Bi₆GdGe₄InTe₁₅(0001) surface in P3 / r2SCAN+rVV10 / surface energy σ 0.15 J/m2
Na₃PtO₄ (sodium platinum oxide) in P2/c, (021)-oriented surface / r2SCAN meta-GGA / surface energy σ 0.90 J/m2
intermetallic VCr₂(213) surface in I4/mmm / r2SCAN meta-GGA / surface energy σ 2.85 J/m2
ZnSn₃O₇ (zinc tin oxide) in P2/m, (001)-oriented surface / r2SCAN meta-GGA (remark: may be polar) / surface energy σ 1.21 J/m2
Ir2TaO6 in P42/mnm, (100) surface / r2SCAN meta-GGA / surface energy σ 1.84 J/m2
As₈GaO₃₂Sc₇(001) surface in I4̄2m / r2SCAN meta-GGA / surface energy σ 1.72 J/m2
PbBiMn2AlO8 in Cm, (201) surface / r2SCAN+U+rVV10 / surface energy σ 0.89 J/m2
Tl2(CN2)3 in R-3c, (01-12) surface / r2SCAN meta-GGA / surface energy σ 0.32 J/m2
intermetallic Rh₂GaAl(211) surface in Fm3̄m / r2SCAN meta-GGA / surface energy σ 1.92 J/m2
Hf₁₅OsO₃₂ (hafnium osmium oxide) in P1, (3̄11)-oriented surface / r2SCAN meta-GGA / surface energy σ 1.25 J/m2
Mg5Zn14AlO(OH)20F19 in P1, (110) surface / r2SCAN meta-GGA / surface energy σ 0.71 J/m2
LiTl₁₁Pa₄F₃₂ (lithium thallium protactinium fluoride) in Amm2, (010)-oriented surface / r2SCAN meta-GGA / surface energy σ 0.23 J/m2
MnIrB in Cmcm, (150) surface / r2SCAN meta-GGA / surface energy σ 2.16 J/m2
LaY₂S₄ (lanthanum yttrium sulfide) in Cmcm, (131)-oriented surface / r2SCAN meta-GGA / surface energy σ 0.77 J/m2
CuNb2O6 in P21/c, (110) surface / r2SCAN+U+rVV10 (remark: perhaps lowered by a distortion) / surface energy σ 0.96 J/m2
SrLaGa3O7 in Cmm2, (221) surface, another cut / r2SCAN meta-GGA / surface energy σ 1.16 J/m2
intermetallic SrIrZn(001) surface in Cmcm / r2SCAN meta-GGA / surface energy σ 0.80 J/m2
AgBa₄F₄LiNa₂Te₄(101) surface in P222 / r2SCAN meta-GGA / surface energy σ 0.47 J/m2
BBa₂LuN₂O₂(111̄) surface in C2/m / r2SCAN meta-GGA / surface energy σ 0.89 J/m2
intermetallic Ru₂NbSn(213) surface in I4/mmm / r2SCAN meta-GGA / surface energy σ 1.82 J/m2
TaMo₇N₁₂ (tantalum molybdenum nitride) in Cm, (113̄)-oriented surface / r2SCAN meta-GGA / surface energy σ 2.16 J/m2
Li₃LaAs₂ (lithium lanthanum arsenide) in P3̄m1, (011̄1)-oriented surface / r2SCAN meta-GGA / surface energy σ 0.63 J/m2
intermetallic WPd₈(301) surface in I4/mmm / r2SCAN meta-GGA / surface energy σ 1.72 J/m2
BeAl₂C₂ (beryllium aluminum carbide) in P4̄m2, (100)-oriented surface / r2SCAN meta-GGA / surface energy σ 1.83 J/m2
Cu₆HfSe₄Te₄W(111) surface in F4̄3m / r2SCAN meta-GGA / surface energy σ 0.47 J/m2
CaScHf₂N₄ (calcium scandium hafnium nitride) in Imma, (110)-oriented surface / r2SCAN meta-GGA / surface energy σ 1.31 J/m2
TiAl₂Si (titanium aluminum silicide) in P4₂/mmc, (113)-oriented surface / r2SCAN meta-GGA / surface energy σ 1.47 J/m2
PbY₈Ta₃O₂₁ (lead yttrium tantalum oxide) in C2, (111̄)-oriented surface / r2SCAN meta-GGA / surface energy σ 1.14 J/m2
AsCs₃Se₃W(011) surface in Pnma / r2SCAN meta-GGA / surface energy σ 0.19 J/m2
CoNi₄Sc₂Sn₅Zr₃(301̄) surface in C2 / r2SCAN meta-GGA / surface energy σ 1.70 J/m2
LiBa2Y2Os6Si6 in I4/mmm, (001) surface / r2SCAN meta-GGA / surface energy σ 0.32 J/m2
X1-Lu₂O₅Si(101̄) surface / r2SCAN meta-GGA / surface energy σ 0.95 J/m2